Computed values

- AuRu3Sc4 [P4/mmm], Au-197 Mossbauer data: DFT-r2SCAN Au Mössbauer ΔEQ 0.56 mm/s, EFG Vzz (Au) 5.33 ×10²¹ V/m², Au quadrupolar asymmetry parameter ηQ 0.00
- GdAu2In [Fm-3m], 197Au Mössbauer spectrum: DFT-r2SCAN Au Mössbauer ΔEQ -0.05 mm/s